Computed values

Q: What does RPBE//r2SCAN+rVV10 give for the etch step *La + *OH + HBr(g) → *La-Br + H2O(g) (HBr turning OH into H2O) on hydroxylated hexagonal La2O3(0001), with 10.0 OH per nm² (lateral cell area of 1.20 nm²) (remark: not checked against measurements; a higher saddle may lie on the way; a lower path may exist; the saddle covers only a later part of the step; the saddle covers only part of the step; the saddle may be that of another motion; the surface has many forms, and lower ones may exist; the surface is metastable, as it has a lower form)?
A: The reverse barrier (from the adsorbed products) is -0.02 eV.

Q: What does transition-state theory on HSE06-D3(BJ)//r2SCAN+rVV10 give for (1,3-cyclohexadiene)(p-cymene)ruthenium adsorbed on amorphous WO3 with 4.1 OH per nm² (a model of tungsten's native oxide) (1.46 nm² cell, gas at 10 Pa) (remark: not checked against measurements; an electron probably moves on adsorption; its electronic state is in doubt; one patch of a glass that a learned potential made; the adsorbed molecule is an ion)?
A: The log10 of the equilibrium fractional coverage by the intact molecule, ignoring reactions (250 °C) is -3.8.